First-principles data

alpha-Al2O3 in R-3c, Hf on Al's site next to interstitial O, in its lowest form at each charge by HSE06 (remark: not checked against measurements) => relaxation volume in charge state -1 with the Fermi level at the valence band maximum 18.3 Å3, relaxation volume ΔV_rel of the -1 charge state, Fermi energy at the conduction band edge 10.0 Å3, sensitivity of the defect formation energy to biaxial tensile strain in the (001) plane, charge state -1, electron chemical potential at the VBM -565 meV/%, lowest slope of formation energy vs. tensile strain among defect orientations, uniaxial stress along [100], charge -1, Fermi level at the valence band maximum -250 meV/%, upper limit over orientations of the formation energy vs. tensile strain slope, uniaxial stress along [100], charge -1, Fermi energy at the valence band edge -165 meV/%
4H-SiC, chromium interstitial defect, ground-state configuration along the migration path by PBEsol (remark: not checked against measurements) => relaxation volume in charge state +1 with the Fermi level at the valence band maximum 7.3 Å3, relaxation volume ΔV_rel of the +1 charge state, Fermi energy at the conduction band edge 7.5 Å3
zinc-blende InP in F-43m, C on P's site next to S on P's site, in its lowest form at each charge by DD-r2SCAN => defect relaxation volume for q = 0 -20.5 Å3, minimum dE_f/dε over defect orientations for biaxial tensile strain in the (001) plane, charge state 0 78 meV/%, largest (most positive or least negative) strain derivative of the formation energy among defect orientations, (001) biaxial tension, q = 0 85 meV/%, strain derivative of the defect formation energy for uniaxial stress along [110] (tensile strain positive), charge state 0, minimum over defect orientations 35 meV/%, rate of change of the formation energy with uniaxial-stress tensile strain along [110], q = 0, highest value over orientations 43 meV/%
AlN, oxygen dopant on a nitrogen site complexed with a zirconium dopant on an aluminum site, global-minimum configuration found for each charge state by HSE06 (remark: not checked against measurements) => relaxation volume in charge state +1 with the Fermi level at the valence band maximum 8.0 Å3, relaxation volume ΔV_rel of the +1 charge state, Fermi energy at the conduction band edge 15.0 Å3, sensitivity of the defect formation energy to biaxial tensile strain in the (001) plane, charge state +1, electron chemical potential at the VBM -153 meV/%, lowest slope of formation energy vs. tensile strain among defect orientations, uniaxial stress along [100], charge +1, Fermi level at the valence band maximum -60 meV/%, upper limit over orientations of the formation energy vs. tensile strain slope, uniaxial stress along [100], charge +1, Fermi energy at the valence band edge -44 meV/%
baddeleyite (ZrO2), nitrogen dopant on an oxygen site complexed with a tantalum dopant on a zirconium site, global-minimum configuration found for each charge state by r2SCAN (remark: not checked against measurements) => defect relaxation volume for q = 0 -2.5 Å3, strain derivative of the formation energy in charge state 0 under tensile biaxial strain in the (001) plane 71 meV/%, strain derivative of the defect formation energy under uniaxial tension along [100], charge state 0 12 meV/%
BN in F-43m, no. 216, carbon dopant on a boron site complexed with a carbon dopant on a nitrogen site, global-minimum configuration found for each charge state by HSE06 (remark: not checked against measurements) => defect relaxation volume for q = 0 0.2 Å3, strain derivative of the formation energy in charge state 0 under tensile biaxial strain in the (001) plane -7 meV/%, strain derivative of the defect formation energy for uniaxial stress along [110] (tensile strain positive), charge state 0, minimum over defect orientations -5 meV/%, rate of change of the formation energy with uniaxial-stress tensile strain along [110], q = 0, highest value over orientations -3 meV/%
Si in Fd-3m, no. 227, O_Si at the ESF on the (111) plane, charge state 0 by r2SCAN (VASP) => relaxation volume far from the fault -11.9 Å3
monoclinic HfO2 in P21/c, Ca on Hf's site next to interstitial Cu, in its lowest form at each charge by r2SCAN (remark: not checked against measurements) => defect relaxation volume for q = 0 13.0 Å3